DD-PBE0 run on interstitial H in amorphous In-Ga-Zn oxide (In:Ga:Zn = 2:3:1), 174-atom sample no. 2, Fermi level at the conduction band minimum, against ½H2 (remark: a learned potential made the glass; not checked against measurements) finished: formation energy of a hydroxyl with two nearby trapped electrons at the most stable site in charge state -1 = -0.50 eV
harmonic transition-state theory on RPBE//rev-vdW-DF2 run on dissociation of adsorbed SiH₂I₂ into SiH₂I* and I* on Si-terminated NbSi₂(101̄2) bearing 7.8 CH₃O per nm², periodic surface cell of 1.53 square nanometres (remark: the surface itself rearranges; it may split as it lands; the saddle has no imaginary mode on a rigid slab; the layer rearranges into a higher form than its reference, and a lower one may exist; the reactant is unbound in this method, so this means little) finished: log10 k_fwd (s⁻¹) at 200 °C = -41.4, log10 k_fwd (s⁻¹) at 300 °C = -32.2, log10 k_fwd (s⁻¹) at 400 °C = -25.8
PBEsol ΔSCF on r²SCAN+rVV10 geometries run on NiSi(010) (clean surface, Pnma indexing, b = shortest axis), O atom (bonded to C; O-C 1.14 Å) of intact adsorbed Ni(CO)4, surface coverage 0.89 nm⁻² (remark: its lab check passed, but had no case like this; the thin slab distorts; the surface is metastable, as it has a lower form; partly dissociated, with a bond stretched by over 18%; at best metastable, as a reacted form is lower; a charge-transfer final state, so the main line may lie higher) finished: BE(O 1s) relative to the Fermi edge with single-line experimental calibration = 533.21 eV
r²SCAN ΔSCF run on amorphous Ga-Zn-O with Ga:Zn = 1:1, O atom (of those within 4 Å) whose 1s level changes most at an O vacancy (charge +2) (remark: not checked against measurements; a learned potential made the glass; without the cell's charged background, about 0.2 eV higher per unit of positive charge; most sites include a lasting rearrangement of the glass) finished: ΔBE(O 1s) vs. the defect-free film's O mean, avg. of the 5 sites bonded to 3 Ga + 1 Zn = 0.99 eV, ΔBE(O 1s) vs. the defect-free film's O mean, avg. of the 7 sites bonded to 1 Ga + 2 Zn = -0.17 eV
HISS run on wurtzite aluminum nitride [P6₃mc], Al-site Ta (TaAl), M_tot = 0 μ_B at q = +2, M_tot = 1 μ_B at q = +1 (remark: such values missed their lab check) finished: vertical PL energy, conduction band electron captured by the defect at q = +2 = 1.99 eV, vertical photoionization energy for electron emission from charge state +1 = 3.80 eV, vertical emission energy for radiative capture of a hole by the defect in charge state +1 = 2.81 eV, E_abs for hole photoemission to the valence band from q = +2 (vertical) = 4.63 eV
PBEsol ΔSCF on r²SCAN+rVV10 geometries run on bare (0001)-oriented ruthenium surface, C atom (in C13H17HfO; bonded to 3 H and C; C-C 1.49 Å) of reacted Hf(MeCp)2Me(OMe) (split into C13H17HfO (on Ru) and CH3 (on Ru)), surface coverage 0.63 nm⁻² (remark: not checked against measurements; other products may be lower) finished: core-level C 1s binding-energy shift (relative to C bonded to 3 H and C in gaseous Hf(MeCp)2Me(OMe), after adding the adsorbate-free surface's work function) = -0.50 eV
r2SCAN run on Ru₂Al₃ [I4/mmm], vacancy-mediated Be diffusion, replacing aluminum, with an aluminum-site vacancy as its partner finished: Q_B(Be, TS) from Bader charge analysis = 1.49 e, μ(Be) at the transition state = 0 μ_B, relaxation volume ΔV_rel at the transition state = -10.5 Å³, shortest Be–Ru separation in the transition-state geometry = 2.40 Å, shortest Be–Al separation in the transition-state geometry = 2.49 Å
LAK on r²SCAN geometries run on amorphous In-Ga-O with In:Ga = 1:2, O atom (bonded to 4 Ga at 1.90 to 2.17 Å), defect-free, melt-quenched sample 5 (remark: such values missed their lab check; a learned potential made the glass) finished: ¹⁷O QCC (C_Q) = -3.05 MHz
r²SCAN with semicore states run on amorphous In-Ga-Zn oxide (In:Ga:Zn = 2:1:2), O atom (bonded to 2 In and 1 Zn at 1.95 to 2.13 Å), defect-free, quenched sample 7 (remark: such values missed their lab check; a learned potential made the glass) finished: ¹⁷O QCC (C_Q) = 3.39 MHz
transition-state theory on r²SCAN+rVV10 with PBEsol's prefactor run on lone Cr ad-atom on Rh(110) (remark: this method missed its lab check on barriers; the slab's magnetism may be an artefact) finished: hopping rate per path in the second easiest direction at 25 °C = 3.5e-08 s⁻¹, hopping rate per path in the second easiest direction at 100 °C = 0.00031 s⁻¹, hopping rate per path in the second easiest direction at 250 °C = 9.9 s⁻¹, hopping rate per path in the second easiest direction at 400 °C = 3100 s⁻¹
r²SCAN molecular dynamics run on amorphous SiO₂ with free surface OH in reconstructed form, with HF added at 0.7 per nm², recoil ejection of SiF(OH) from the surface, 18.65 eV kick of the SiF(OH) group as a whole away from the surface along its normal, attached through 2 Si-O bonds, Si 1.39 Å below the topmost atom, 1.45 nm² cell at 0 K, one trajectory, fragment = kicked atoms with any co-departing ligands, minus dropped ones (remark: a learned potential made the glass) finished: E_kin,n of the outgoing fragment at 7.19 fs = 16.29 eV, E_kin,n of the outgoing fragment at 15.5 fs = 11.64 eV, E_kin,n of the outgoing fragment at 23.93 fs = 7.55 eV, E_kin,n of the outgoing fragment at 36.54 fs = 3.21 eV, E_kin,n of the outgoing fragment at 61.71 fs = 0.91 eV, E_kin,n of the outgoing fragment at 103.71 fs = 0.23 eV
HSE06 run on disilicon dinitride oxide [Cmc2₁], C–N defect pair (CN–NO), charge +1, spin 1/2, about C1 symmetry, nucleus: Si with 1 O at 1.61 Å, 2 N at 1.72 to 1.73 Å and 1 C at 1.89 Å, 2.93 Å from the atom with the most spin (remark: the isotropic part lacks core polarization) finished: isotropic HFCC of ²⁹Si = -38.4 MHz, anisotropic ²⁹Si hyperfine constant b (A∥ = a + 2b) = -5.90 MHz
ωB97M-V//ωB97X-D3(BJ) run on gas-phase ligand exchange Ir(Me-amd)(CO)2 + AlH3 → IrH(CO)2 + AlH2(Me-amd), Me-amd: N,N'-dimethylacetamidinate (remark: not checked against measurements; one step's saddle wasn't found in DFT; part of the path wasn't followed, so the barrier may be higher) finished: enthalpy of the singlet transition state for step 1 of 2 relative to the separated reactants at 298 K = -107.0 kJ/mol
HSE06 on r²SCAN geometries run on amorphous In-Zn oxide (In:Zn = 2:1), O atom (bonded to 3 In and 1 Zn; 3.02 Å from the defect) at an O vacancy with one H 3.7 Å away (charge -1; as H on metal; the missing O was bonded to 1 In and 2 Zn; the metals nearest to the vacant site are Zn at 1.7 Å, In at 1.8 Å, Zn at 1.8 Å, Zn at 3.0 Å and In at 3.4 Å) (remark: such values missed their lab check; a learned potential made the glass; it may ionize in a larger cell; metals trap two of the electrons, and in HSE06 such forms are almost never as stable as charge +1) finished: ¹⁷O QCC (C_Q) = 2.70 MHz
r²SCAN+rVV10 on rescaled rev-vdW-DF2 geometries run on outward diffusion of N at the Si/Ti-terminated Ti5Si3(0001) surface, the most weakly bound atom of an adsorbed layer of 4.2 N atoms/nm² (2 per cell), with the others left on the surface, from its most stable site up to 2.15 Å deep to that on the surface (remark: not checked against measurements; the slab may have a lower magnetic state; a whole plane shifted sideways, so it may depend on the slab's size; a lower route may have been missed) finished: overall classical barrier height (ZPE excluded) = 3.23 eV
rev-vdW-DF2//r²SCAN+rVV10 run on Cl/Si₀.₅Ge₀.₅(100)-(2×1) at a coverage of one Cl on each dimer atom, etch step (*Si)SiCl3 → *SiCl + SiCl2(g) (SiCl2 leaving; once the site has reacted with 2 HCl), at the Si initially bonded to Cl at 2.04, 2.04 and 2.04 Å and to Si at 2.38 Å, breaking its 2.04 Å and 2.38 Å bonds, 1.22 nm² cell (remark: not checked against measurements; includes the strain of a crowded layer; may include the relief of strain in an etched pit; one random arrangement of the alloy) finished: ΔE_rxn to the adsorbed (pre-desorption) products = 0.99 eV
PBEsol on HSE06 geometries run on alpha-gallium nitride, Cd–P defect pair (CdGa–PN), charge 0, spin 1/2, about Cs symmetry, nucleus: Ga with 3 N at 1.92 to 1.93 Å and 1 P at 2.23 Å, 2.23 Å from the atom with the most spin (remark: the isotropic part lacks core polarization) finished: ⁶⁹Ga isotropic hyperfine coupling = -35.0 MHz, axial hyperfine coupling constant b of ⁶⁹Ga (with A∥ = a + 2b) = 1.55 MHz
r2SCAN run on V_O near the Al₂O₃/In₀.₅Ga₀.₅As(110) interface, 2.3 Å into the amorphous Al2O3 from interface 1, the upper (110) face of In0.5Ga0.5As against Al2O3, total charge +1, reaction: H in the O vacancy → the vacancy + H on a nearby anion (remark: one path at one site in one model; not checked against measurements) finished: E_a,fwd = 2.20 eV, energy of the transition state relative to the final state = 0.93 eV, energy difference between final and initial states, E_f − E_i = 1.27 eV
RPBE on r²SCAN geometries run on titanium disilicide [Cmcm], vacancy-mediated Pd diffusion, replacing titanium, paired with a titanium vacancy, axes a < c < b, rich limits from the pure elements or spontaneous vacancy formation, competing compounds not considered (remark: the same calculation in r2SCAN missed its lab check; diffusion in real samples may be far faster) finished: activation energy for diffusion including vacancy formation in the titanium-rich limit = 6.04 eV, activation energy for diffusion including vacancy formation in the silicon-rich limit = 4.66 eV
r²SCAN molecular dynamics run on β-Si₃N₄(0001) with 6.0 NH₂ and 6.0 NH per nm², after adding 0.7 HCl per nm², recoil ejection of Si(NH3) from the surface, 33.18 eV kick of the Si(NH₃) group as a whole away from the surface along its normal, attached through 3 Si-N bonds, Si 2.70 Å below the topmost atom, 1.50 nm² cell at 0 K, one trajectory, fragment = kicked atoms with any co-departing ligands, minus dropped ones finished: sum of the atomic-sphere magnetic moments of the departing fragment at 4.5 fs = 0.00 μ_B, sum of the atomic-sphere magnetic moments of the departing fragment at 9 fs = 0.00 μ_B, sum of the atomic-sphere magnetic moments of the departing fragment at 14.26 fs = 0.33 μ_B, sum of the atomic-sphere magnetic moments of the departing fragment at 19.35 fs = 0.12 μ_B, sum of the atomic-sphere magnetic moments of the departing fragment at 25.39 fs = 0.01 μ_B, sum of the atomic-sphere magnetic moments of the departing fragment at 31.32 fs = 0.03 μ_B
ωB97M-V/SMD//B3LYP-D4 run on intermediate in the aqueous cleavage of the Si-C bond of Si(OH)F2-CH3 (a cluster model of a low-k organosilicate) by water (helped by ethylenediamine), 3 further explicit waters, etchant at 1 mol/L, associative path; at this point: adduct finished: Wiberg bond index of the Si–C bond to the leaving group = 0.76, intrinsic atomic orbital (IAO) charge on the Si center = 1.85 e, leaving C atom charge (IAO) = -0.93 e
r2SCAN run on Ti2AlC [P63/mmc], Cl migration by the interstitial mechanism, at the highest saddle for diffusion within the (001) plane, Cl next to 3 Al and 3 Ti and 1 C, host Al displaced off the lattice sites finished: nearest Cl–Al separation = 2.43 Å, nearest Cl–Ti separation = 2.46 Å, nearest Cl–C separation = 2.95 Å, distance from Cl to the nearest ideal Al lattice site (vacant) = 1.74 Å, Cl hop length = 1.84 Å
HSE06 on r²SCAN+rVV10 geometries run on monoclinic (P21/c) Hf0.75Zr0.25O2 with La on 12.5% of the cation sites and compensating vacancies on 3.12% of the O sites, stress-free, one quasi-random Hf21Zr7La4O62 cell (remark: not checked against measurements) finished: relative energy (polar Pca2_1 phase = 0) = -29.8 meV per formula unit
HISS run on calcium fluoride [Fm3̄m], Ca-site Y (YCa), M_tot = 0 μ_B at q = +1, M_tot = 1 μ_B at q = 0 (remark: one charge is never the lowest (negative U); from an extrapolated curve; such values missed their lab check) finished: relaxation energy in charge state 0, from the equilibrium geometry of charge state +1 = 1.67 eV, electron–phonon coupling strength (Huang–Rhys factor) in charge state 0, from the geometry of charge state +1 = 39
r²SCAN molecular dynamics run on initially clean buckled-dimer Si(100)-p(2×2) with 8.5 F atoms added per nm², one impact of a neutral 25 eV Ar atom, vertical incidence, aimed 0.1 Å from the highest Si, line passing 0.78 Å from an F at z = +1.4 Å and 0.10 Å from an Si at z = 0 (z up from the top), slab 0 K, depth below the host's top atom, negative above (remark: one trajectory, not a mean) finished: depth of the projectile at t = 1.2 fs = -4.48 Å, depth of the projectile at t = 7.1 fs = -3.83 Å, depth of the projectile at t = 13 fs = -3.18 Å, depth of the projectile at t = 20.4 fs = -2.48 Å, depth of the projectile at t = 30.6 fs = -1.87 Å, depth of the projectile at t = 52.7 fs = -1.36 Å
optB86b-vdW on r²SCAN geometries run on nickel disilicide [Fm3̄m], Si-site Ti (TiSi) (remark: not checked against measurements) finished: defect formation energy of dissolved Ti, chemical potentials fixed by bulk Ti and bulk Si = -0.62 eV
r²SCAN+rVV10 on rescaled r²SCAN geometries run on tantalum hemicarbide [P3̄m1], V_Ta–Cl complex, chlorine with 3 Ta and 3 C in its coordination shell (remark: not checked against measurements; the lowest interstitial has a host atom off its site, which may take a high barrier to reach; in the undisturbed crystal it would dissolve less, bind to vacancies more strongly and perhaps move faster) finished: ZPE-uncorrected E_bind(Cl_i–vacancy) with attraction taken as positive = 6.07 eV, trapping energy of interstitial chlorine at the vacancy (positive if trapping is favourable, including r2SCAN zero-point energy) = 6.08 eV
ωB97X-D3(BJ) run on TS of the ligand exchange BBr₃(g) + GeH₄(g) → BHBr₂(g) + GeH₃Br(g), on the S = 0 spin surface finished: incipient Ge–Br bond distance = 2.67 Å, Mayer bond order of the forming Ge-Br bond = 0.43
LAK ΔSCF on r²SCAN geometries run on amorphous In-Ga-Zn oxide (In:Ga:Zn = 2:1:3), In atom (with a share of the trapped electrons; neighbours O at 2.15, 2.19, 2.24 and 2.24 Å; nearest metal Ga at 2.66 Å; 4.97 Å from the defect) at interstitial H (charge -1; as a hydroxyl; nearest metals Zn at 2.4 Å, Ga at 2.4 Å, In at 2.6 Å, In at 2.8 Å and Zn at 3.0 Å) (remark: not checked against measurements; a learned potential made the glass; metals trap two of the electrons, and in HSE06 such forms are almost never as stable as charge +1; without the cell's charged background, about 0.2 eV higher per unit of positive charge) finished: XPS chemical shift ΔE_b of the In 3d level relative to its mean in the defect-free film = -0.31 eV
r²SCAN+rVV10 run on 6-cation-layer free-standing (101̄0) slab of hexagonal wurtzite AlN (P63mc), 3×2, bare, 1 La for Al per cell (92 Å²), dopants in the cation layer just beneath the outermost one (remark: not checked against measurements) finished: solution energy (taking up rock-salt LaN and giving off wurtzite AlN) = 2.187 eV per La, change in vacuum-level offset upon doping (face nearer the dopants minus far face) = -0.68 eV
RPBE ΔSCF on r²SCAN+rVV10 geometries run on bare Cu(100), Cl atom (bonded to Hf, and to Cu of the surface; one of 4 alike) of intact adsorbed HfCl4, coverage 0.99 per nm² (remark: not checked against measurements) finished: ΔBE(Cl 2p3/2) vs. Cl bonded to Hf in HfCl₄(g) (adsorbate-free surface work function Φ added) = -2.90 eV
r²SCAN+rVV10//rev-vdW-DF2 run on adsorbed CH₃C(CH₃)NCHCH₂ on Al-terminated Ni₂Al₃(101̄1) (remark: the same calculation in rev-vdW-DF2 missed its lab check on binding energies) finished: harmonic Gibbs free energy of adsorption at 10 Pa and 200 °C = -1.47 eV, harmonic Gibbs free energy of adsorption at 10 Pa and 300 °C = -1.15 eV, harmonic Gibbs free energy of adsorption at 10 Pa and 400 °C = -0.82 eV